Computed values

r²SCAN+rVV10//rev-vdW-DF2 gives dissociation of adsorbed H₂ into 2 adsorbed H atoms on Mo(110) at a H precoverage of 10.7 nm⁻² (1.12 nm² surface supercell) (remark: the same calculation in rev-vdW-DF2 missed its lab check on clean surfaces' barriers; the top lies below the separated reactants or products) a reverse activation barrier from the separately adsorbed products of 1.16 eV, an energy of the transition state relative to the gas-phase reactant of -0.33 eV and an energy of the transition state less that on the clean surface, both relative to the gas of 0.12 eV. rev-vdW-DF2 gives SiH₄* → SiH₃* + H* on acac-precovered Ru(0001) (1.9 acac/nm²) (1.59 nm² cell, acac: acetylacetonate) (remark: this method missed its lab check on clean surfaces' barriers; a bond is so stretched that an adsorbate may be little more than its pieces) a reverse activation barrier from the separately adsorbed products of 0.40 eV. r²SCAN+rVV10//rev-vdW-DF2 gives the reaction CN* → C* + N* on Rh(111) precovered with 4.0 C per nm² (1.01 nm² cell) (remark: the same calculation in rev-vdW-DF2 missed its lab check on clean surfaces' barriers; the slab's lower magnetic state isn't used) a reverse activation barrier from the separately adsorbed products of 1.68 eV and an energy of the transition state less that on the clean surface, both relative to the gas of 0.91 eV. rev-vdW-DF2 gives the reaction HCl* → Cl* + H* on Al-terminated θ-CuAl2(001) precovered with 9.6 Cl per nm² (1.46 nm² surface supercell) (remark: this method missed its lab check on clean surfaces' barriers; the surface itself rearranges; an adsorbed state may be short-lived; the layer has a lower arrangement that the search missed; may include a further rebuilding of the surface) a reverse activation barrier from the separately adsorbed products of 1.61 eV. optB88-vdW//rev-vdW-DF2 gives the elementary step CH₂* → CH* + H* on I-covered Ir(111) with 5.8 preadsorbed I atoms per nm² (1.03 nm² surface supercell) (remark: the same calculation in rev-vdW-DF2 missed its lab check on clean surfaces' barriers; the saddle is mainly another motion than the bond's breaking) a reverse activation barrier from the separately adsorbed products of 0.75 eV.